A surface O atom (bonded to 3 Sn; 3.3 Å below the surface's top heavy atom; one of 6 alike) of fluorinated rutile SnO2(110), with 4.7 terminal F and 4.7 bridging F per nm² was studied in r²SCAN+rVV10, where its shortest O–Sn bond equals 2.03 Å and its largest bonded O–Sn distance equals 2.06 Å.